Simulation summary

PdAu3In (Cmcm) by r²SCAN -> interband imaginary permittivity ε″ at 3 eV 9.6, interband imaginary permittivity ε″ at 5 eV 5.5